First-principles data

| formula | symmetry | theory | ρ$_{calc}$ [g cm⁻³] | formation energy with respect to competing phases [meV per atom] | cohesive energy E$_{c}$ [eV/atom] |
|---|---|---|---|---|---|
| RbRaBr$_{3}$ | Pnma, orthorhombic | r2SCAN | 4.56 | 26 | 3.51 |